DFT results

HSE06 hybrid DFT gives PbZn4S2Se3 (space group R3m) a calculated band gap of 1.34 eV.
DFT (PBEsol) gives ordered Mg0.5Zn0.5O (space group Pmmn) an average volume per atom of 9.5 Å³/atom.